PW91 gives a 2D sheet of ordered W0.5Mo0.5TeSe (remark: doubtful: it includes the strain energy of another functional's geometry) a ΔE_mix vs. isostructural 2D WMoSe4 and 2D WMoTe4 of 9.559 meV/atom.